First-principles data

tetragonal Li<sub>4</sub>CuGa<sub>2</sub>SbS<sub>8</sub> (space group P-42m) by r2SCAN+rVV10 -> V/N 19.9 Å^3/atom
CuPt-ordered InAs<sub>0.5</sub>P<sub>0.5</sub> (space group R3m) by DFT (r2SCAN) -> V/N 27.1 Å^3/atom